At the r2SCAN level, Th21As4O36 (P-6) shows an E_form of -3.74 eV atom⁻¹. According to r2SCAN+rVV10, BiTa9 (#12) (nonmagnetic calculation) has an E_form of 0.05 eV atom⁻¹. According to r2SCAN+rVV10, chalcopyrite AlCuSe2 has an E_form of -0.74 eV atom⁻¹. According to r2SCAN, AlLiAs2O7 (#5) has an E_form of -1.98 eV atom⁻¹. At the r2SCAN level, Sn2KF5 (#143) shows an E_form of -2.60 eV atom⁻¹. At the r2SCAN level, NbTaCsSe4 (#25) shows an E_form of -1.19 eV atom⁻¹. At the r2SCAN level, Hf5Ge3Si (#193) shows an E_form of -0.75 eV atom⁻¹. According to r2SCAN, CuAcSe2 (#14) has an E_form of -1.55 eV atom⁻¹.